DFT results

- C49 TiSi2 (Cmcm): optB86b-vdW electronic density of states near the Fermi level (within about 0.4 eV) 0.292 states/eV per atom
- Ca2Pd4Ge3Si (No. 21), Zr-for-Ca substitution, 1 in 6: r²SCAN+SOC electronic density of states near the Fermi level (within about 0.4 eV) 0.435 states/eV per atom